YAG (Al₅Y₃O₁₂), substitutional nitrogen impurity at the oxygen site / DFT-r2SCAN / Bader charge on N for defect charge state q = +3: -0.13 e